Calculated properties

With r2SCAN with HSE06 band edges, we obtain for Nb incorporated on the Hf sublattice in rutile HfO2 (at the allowed chemical potentials that minimize its formation energy) a charge-state +1 formation energy (EF at the VB maximum) of -3.31 eV, a charge-state 0 formation energy (EF at the VB maximum) of 0.48 eV, a charge-state -1 formation energy (EF at the VB maximum) of 4.97 eV, a charge-state -2 formation energy (EF at the VB maximum) of 10.03 eV and a charge-state -3 formation energy (EF at the VB maximum) of 15.40 eV.
Calculations on LaO in I-43m with r2SCAN+rVV10 yield a net magnetization of 0.0 μB per atom.